Computed values

| crystal | case | theory | quadrupole coupling eQVzz/h of ⁷³Ge [MHz] | field-gradient asymmetry η | net spin on the atom (in its Voronoi cell) [electrons] | net p spin on the atom (in its PAW sphere) [electrons] | net d spin on the atom (in its PAW sphere) [electrons] |
|---|---|---|---|---|---|---|---|
| alpha-quartz germanium(IV) oxide | vacancy-Hf pair (V_Ge–Hf_Ge), charge -1, spin 1/2, about C1 symmetry, nucleus: Ge with 4 O at 1.70 to 1.78 Å, 4.01 Å from the atom with the most spin | DFT-HSE06 | 43.5 | 0.52 | 0.001 | 0.001 | 0.001 |